DFT results

Ba2ZrTiO6 [Fm-3m], In substituting for Ti, 1 in 4
functional: HSE06
calculated E_LUMO − E_HOMO: 0.000 eV

TaSn₃S₆Se₂ [Pm, #6]
functional: r2SCAN+D3(BJ)
average layer spacing d_avg: 5.994 Å

TiNiZnIn [F-43m, #216]
functional: PET-OMat-S (machine-learned potential)
GH: 34.06 GPa
E_VRH: 93.18 GPa
elastic stiffness coefficient c11: 139.2 GPa
elastic stiffness coefficient c12: 106.5 GPa
elastic stiffness coefficient c44: 55.49 GPa
Hill-averaged Poisson ratio: 0.368

AgAsO₃ [C2/m, #12]
functional: PBEsol
remark: without LO-TO splitting
highest optical phonon frequency at Γ: 709 cm⁻¹

DyNi2Ge2 [I4/mmm], (100) surface, 8.1 Å film
functional: PBEsol
electron spin polarization in an energy window around EF: -68.75 %
largest atomic spin magnetic moment: 4.679 μB

HfNiP [Pnma, #62], neutral missing nickel atom, 24-atom cell, from the pure elements
functional: PBEsol
formation energy: 1.19 eV

(100) Y₄CoAg surface [C2/c, #15], 4.1 Å film
functional: BEEF-vdW
calculated band gap: 0.00 eV

Al₂BP₂As [P3m1, #156], lead incorporated on the aluminum sublattice (site 4 of 4), 1 in 16
functional: LDA
remark: doubtful: it includes the strain energy of another functional's geometry
ΔE_sub: 2.70 eV

ZrSSe, 2D sheet
functional: HSE03
calculated band gap: 1.16 eV

NbCuAl₂ [P4/mmm, #123]
functional: LDA
DOS near EF (about ±0.4 eV): 0.290 states/eV per atom

Cu2Cr3TaS8 [P2/m], Cd substituting for Cu, 1 in 4
functional: PET-OMat-S (machine-learned potential)
remark: not the ground state
ΔE_sub: -0.21 eV

(11-20) Y₄CuZn₂Ga surface [R-3m, #166], 7.4 Å film
functional: r2SCAN
surface energy σ: 1.13 J/m2

(100) ScAlGe surface [Cmcm, #63], 3.9 Å film
functional: mBEEF
DOS near EF (about ±0.2 eV): 0.541 states/eV per atom

ZrMoS₂Te₂ [P3m1, #156], indium incorporated on the molybdenum sublattice, 1 in 4
functional: HSE06
DOS near EF (about ±0.4 eV): 0.344 states/eV per atom

Cs4Cl3Br [Pm-3m], neutral Cs vacancy (next to 2 Br and 4 Cl), 32-atom cell, from the pure elements
functional: PET-OMat-S (machine-learned potential)
formation energy: 2.95 eV

B2 CoGa [Pm-3m], Ca substituting for Ga, 12.5% Ca
functional: PBEsol
DOS near EF (about ±0.4 eV): 0.545 states/eV per atom

LaAuAs, film, in (11-20) orientation,, about 9 Å thick (on the ordered crystal's own axes), with Cu for the outermost Au
functional: PBEsol
workfunction: 3.37 eV

(100) SrCaHgP₂ surface [Cmc2₁, #36], 8.5 Å film
functional: MACE-MPA-0 (machine-learned potential)
surface energy σ: 0.83 J/m2

hcp Ag [P63/mmc], Pb substituting for Ag, 1 in 36
functional: HSE06
DOS near EF (about ±0.4 eV): 0.222 states/eV per atom

(11-20) ordered Mg₀.₂Cd₀.₂Zn₀.₆Te surface [R3m, #160], 8.8 Å film
functional: vdW-DF2
IP: 5.60 eV

(010) Mn₂ZrWO₈ surface [Cmmm, #65], 7.0 Å film
functional: PBEsol
remark: not the ground state
largest atomic spin magnetic moment: 3.298 μB

(110) FeF₂ surface [C2/m, #12], 9.2 Å film
functional: WC
remark: not the ground state
magnetic moment: 1.33 μ_B/atom

(10-10) Zr₆GeBi₂ surface [P-62m, #189], 13.2 Å film
functional: r2SCAN
DOS near EF (about ±0.2 eV): 0.796 states/eV per atom

Ni₂Cu₇ [P-62m, #189]
functional: r2SCAN
formation enthalpy: 0.08 eV per atom